Simulation summary

crystal; system; method; remark; zinc-67 quadrupolar coupling C_Q [MHz]
amorphous gallium-zinc oxide (2:1 Ga:Zn); "Zn atom (bonded to 5 O; to 6 O without the defect; 2.34 Å from the defect) at an O vacancy (charge 0; the missing O was bonded to 2 Ga and 1 Zn; nearest metals Ga at 1.5 Å, Ga at 1.5 Å, Zn at 2.3 Å, Ga at 2.9 Å and Ga at 3.3 Å)"; HSE06 on r2SCAN geometries; "such values missed their lab check; a learned potential made the glass"; 15.1